SrZn11 (space group I41/amd, no. 141), substitutional Au on the Zn site (Au_Zn) (site 1 of 3), 1/22 substitution
functional: HSE
DOS within ~0.4 eV of EF: 0.186 states/eV per atom

Y4AsPSe2 (space group P2/m, no. 10), substitutional Te on the P site (Te_P), 1/4 substitution
functional: HSE
DOS within ~0.4 eV of EF: 0.283 states/eV per atom

Hf2WTiO8 (space group Immm, no. 71), (010) face, 10.0 Å thick film
functional: r²SCAN
remark: doubtful
spin polarization around the Fermi energy: 96.44 %
largest local spin magnetic moment μ_spin: 1.105 Bohr magnetons

ordered WS1.5Te0.5, substitutional vanadium on the W site (next to 5 S and 1 Te) in a sheet, 1/12 substitution
functional: HSE
calculated largest gap near EF: 0.926 eV
calculated highest occupied to lowest unoccupied eigenvalue gap: 0.437 eV
net spin magnetic moment per cell: 1 Bohr magnetons
largest local spin magnetic moment μ_spin: 0.951 Bohr magnetons

SrCa3MgZn3 (space group Fmmm, no. 69)
functional: r²SCAN
DOS within ~0.4 eV of EF: 0.726 states/eV per atom
ΔE_mix vs. I4/mmm Sr4MgZn3 and I4/mmm Ca4MgZn3: 10.63 meV per atom

IrRhPd (space group P-3m1, no. 164), (0001) face, 13.3 Å thick film
functional: PET-OMat-S (machine-learned potential)
E_surf: 1.17 J/m2

Fr2Tl3I5 (space group C2/m, no. 12), neutral vacant Tl site (Va_Tl) (5-fold site), 30-atom supercell
functional: r²SCAN
mean radial displacement of the defect's first coordination shell (positive outward): 0.083 Å
maximum atomic displacement in the host lattice: 0.277 Å

magnesium orthosilicate (space group Cmc21, no. 36), substitutional Co on the Mg site (Co_Mg) (6-fold site), with 12.5% cobalt
functional: PBE0
calculated largest gap near EF: 5.415 eV
calculated highest occupied to lowest unoccupied eigenvalue gap: 5.415 eV
net spin magnetic moment per cell: 3 Bohr magnetons
largest local spin magnetic moment μ_spin: 2.687 Bohr magnetons
experimental value: undoped Mg2SiO4 (forsterite, Pnma): band gap 7.8 eV